Computed values

Formula, Case, Method, Remark, Quadrupole coupling C_Q of ¹⁷O [MHz], Field-gradient asymmetry η
reduced-density amorphous InGaZnO4 (ρ = 5.53 g cm⁻³), "O atom (bonded to 1 In and 2 Ga; 3.33 Å from the defect) at an O vacancy holding one H (charge -1; as H on metal; the missing O was bonded to 2 In and 1 Zn; nearest metals Zn at 1.7 Å, In at 1.7 Å, In at 2.3 Å, Zn at 3.2 Å and In at 3.3 Å)", r²SCAN, "such values missed their lab check; a learned potential made the glass; metals trap two of the electrons, and in HSE06 such forms are almost never as stable as charge +1", 5.53, 0.43